| Compound | Symmetry | System | Functional | Remark | Quadrupole coupling eQVzz/h of ¹⁷O [MHz] | Net spin on the atom (in its Voronoi cell) [electrons] |
|---|---|---|---|---|---|---|
| alpha-quartz SiO2 | P3221 | Zr on Si's site next to interstitial Li, charge 0, spin 1/2, about C2 symmetry, nucleus: O with 2 Si at 1.61 Å, 3.39 Å from the atom with the most spin, mean of 2 alike | r²SCAN on HSE06 geometries | - | -5.27 | 0.031 |
| monoclinic HfO₂ | - | osmium substituting for hafnium, charge 0, spin 1, about C1 symmetry, nucleus: O with 1 Os at 1.94 Å and 2 Hf at 2.06 to 2.17 Å, 1.94 Å from the atom with the most spin | r²SCAN on HSE06 geometries | - | -3.90 | 0.126 |
| alpha-Al₂O₃ | - | fluorine substituting for oxygen next to gallium substituting for aluminum, charge 0, spin 1/2, about C1 symmetry, nucleus: O with 3 Al at 1.82 to 1.94 Å and 1 Ga at 2.21 Å, 2.21 Å from the atom with the most spin | r²SCAN on HSE06 geometries | this charge is never the stable one | 2.34 | 0.054 |
| monoclinic ZrO₂ | P2₁/c | gold substituting for zirconium, charge 0, spin 1/2, about C1 symmetry, nucleus: O with 3 Zr at 2.08 to 2.18 Å, 2.71 Å from the atom with the most spin | r²SCAN on HSE06 geometries | this charge is never the stable one | 0.94 | 0.025 |
| HfZrO₄ | Pc | fluorine substituting for oxygen next to yttrium substituting for hafnium, polar orthorhombic phase, Hf and Zr in alternate (001) planes, charge -1, spin 1/2, on the O site with 1 Hf and 2 Zr at a mean 2.11 Å, about C1 symmetry, nucleus: O with 2 Zr at 2.03 to 2.22 Å, 1 Hf at 2.11 Å and 1 Y at 3.00 Å, 2.22 Å from the atom with the most spin | r²SCAN on HSE06 geometries | this charge is never the stable one | 1.30 | 0.055 |
| tetragonal GeO₂ | - | yttrium substituting for germanium, charge 0, spin 1/2, about Cs symmetry, nucleus: O with 3 Ge at 1.87 to 1.92 Å, 2.52 Å from the atom with the most spin, mean of 2 alike | r²SCAN on HSE06 geometries | - | 7.08 | 0.045 |
| MgO | - | nickel substituting for magnesium, charge -1, spin 1/2, about D2h symmetry, nucleus: O with 5 Mg at 1.99 to 2.09 Å and 1 Ni at 2.23 Å, 2.23 Å from the atom with the most spin, mean of 2 alike | r²SCAN on HSE06 geometries | - | -0.30 | 0.008 |
| hexagonal La₂O₃ | - | germanium substituting for lanthanum next to a lanthanum vacancy defect, charge -1, spin 1/2, about C1 symmetry, nucleus: O with 4 La at 2.37 to 2.48 Å, 2.78 Å from the atom with the most spin | r²SCAN on HSE06 geometries | this charge is never the stable one | -1.40 | 0.072 |